At the transition-state theory with Eckart tunneling on ωB97M-V//ωB97X-D3(BJ) level, the gas-phase proton-transfer reaction MoF5I + HI → MoF4I2 + HF (remark: this method missed its lab check on rates) shows a log₁₀[k∞(100 °C)/(cm³ molec⁻¹ s⁻¹)] of -25.3, a log₁₀[k∞(200 °C)/(cm³ molec⁻¹ s⁻¹)] of -22.8, a log₁₀[k∞(300 °C)/(cm³ molec⁻¹ s⁻¹)] of -21.1 and a log₁₀[k∞(400 °C)/(cm³ molec⁻¹ s⁻¹)] of -19.9.